Crystal	Space group	Method	Mixing energy relative to Li₃VO₄ and Li₃PO₄ in the Pmn21 structure [meV/atom]
Li₆VPO₈	Pm	DFT (PBEsol)	2.516